Calculated properties

2H-SiC (P6_3mc, hexagonal), uniaxially strained by -1% along [11-20] by DFT-PBEsol => mean transverse strain ε_trans 0.145 %